Calculated properties

Ti2Pt3Ag in Pmmm, No. 47 by r2SCAN meta-GGA -> density ρ 13.94 g/cm^3, signed distance to the hull of all other phases (positive above) 40 meV per atom, cohesive energy (E_coh) 5.69 eV per atom, D(EF) 0.60 per eV per atom
Sc2Ir in Fd-3m, No. 227 by r2SCAN meta-GGA -> density ρ 8.12 g/cm^3, signed distance to the hull of all other phases (positive above) 50 meV per atom, cohesive energy (E_coh) 5.85 eV per atom, D(EF) 1.07 per eV per atom
Rb3Y(AsO4)2 in P-3m1, No. 164 by r2SCAN meta-GGA -> density ρ 4.28 g/cm^3, signed distance to the hull of all other phases (positive above) 7 meV per atom, cohesive energy (E_coh) 4.70 eV per atom
TbInZrS5 in P-1 by r2SCAN+rVV10 -> density ρ 4.47 g/cm^3, signed distance to the hull of all other phases (positive above) 118 meV per atom
Al2TaO5 in P-1, No. 2 by r2SCAN meta-GGA -> density ρ 5.78 g/cm^3, signed distance to the hull of all other phases (positive above) 108 meV per atom, cohesive energy (E_coh) 6.73 eV per atom
TiRu2O7 in Pnna, No. 52 by r2SCAN+rVV10 -> density ρ 5.74 g/cm^3, signed distance to the hull of all other phases (positive above) 32 meV per atom, cohesive energy (E_coh) 5.56 eV per atom
CoMnO3 in R-3 by r2SCAN+U -> density ρ 5.55 g/cm^3
Au6AlSi in P2/c by r2SCAN meta-GGA -> density ρ 14.02 g/cm^3, signed distance to the hull of all other phases (positive above) 49 meV per atom, cohesive energy (E_coh) 3.69 eV per atom, D(EF) 0.28 per eV per atom